| Compound | Symmetry | System | Theory | Remark | Result |
|---|---|---|---|---|---|
| TiSi<sub>2</sub>C<sub>2</sub>Sn | P3m1 | at 8 GPa | GGA-PBE | - | net moment 0.04 μB per atom |
| VSnO4 | Cmmm | at 3 GPa | GGA-PBEsol | - | net moment 0.17 μB per atom |
| Rb<sub>2</sub>Sr<sub>2</sub>Cl<sub>3</sub>I<sub>3</sub> | Pmmm | - | rev-vdW-DF2 | without LO-TO splitting | top optical phonon 263 cm⁻¹ |
| Ti3Mn3InSb | Amm2 | +2.4% biaxial strain in the (001) plane | WC | doubtful | density of states within about 0.2 eV of the Fermi level 0.840 states/eV per atom; spin polarisation near the Fermi level -14.72 %; largest spin moment on one atom 2.561 μB |
| GeBiSb<sub>3</sub>Te<sub>7</sub> | P3m1 | - | rVV10 | - | volume 33.6 Å³ per atom |
| PbSi<sub>5</sub>Ge<sub>4</sub>C<sub>2</sub> | Cm | +1.5% biaxial strain in the (001) plane | GGA-PBEsol | - | density of states within about 0.4 eV of the Fermi level 0.136 states/eV per atom; energy relative to the unstrained cell 4.838 meV/atom; mean in-plane stress, positive in tension 2.780 GPa |
| AuCuSn<sub>2</sub> | P-3m1 | -1.5% biaxial strain in the (0001) plane | PET-OMat-S (machine-learned potential) | - | energy relative to the unstrained cell 3.044 meV/atom; mean in-plane stress, positive in tension -1.524 GPa |
| NaNbO3 | R3c | -0.75% uniaxial strain along [0001] | optB86b-vdW | doubtful | mean electron mass 1.00 electron masses |
| CuAu-ordered Ga2PAs | P-4m2 | +2% biaxial strain in the (100) plane, other dimensions held | LDA | - | energy relative to the unstrained cell 10.03 meV/atom; mean in-plane stress, positive in tension 3.678 GPa |
| NbOTe | Pmn2<sub>1</sub> | - | GGA-PBEsol | - | density of states within about 0.2 eV of the Fermi level 0.628 states/eV per atom |
| NbW | R-3m | - | r²SCAN | - | volume 17.3 Å³ per atom |
| trigonal Se | P3<sub>2</sub>21 | -0.8% biaxial strain in the (10-10) plane | PBEsol+D3(BJ) | - | energy relative to the unstrained cell 0.877 meV/atom; mean in-plane stress, positive in tension -0.818 GPa |
| CsNiF<sub>4</sub> | P4/n | - | r²SCAN | - | net moment 0.17 μB per atom |
| LaYOsMg | F-43m | - | PET-MAD-S 1.6 (machine-learned potential) | - | bulk modulus 61 GPa |
| Ga<sub>2</sub>Al<sub>2</sub>SbPAs<sub>2</sub> | Aem2 | -4.5% biaxial strain in the (010) plane | r²SCAN | - | longest distance from Ga to its first shell of neighbours 2.541 Å; strain normal to the (010) plane 3.092 % |
| Lu<sub>2</sub>MnGa<sub>8</sub> | P4/mmm | - | GGA-PBE | - | largest spin moment on one atom 2.290 μB |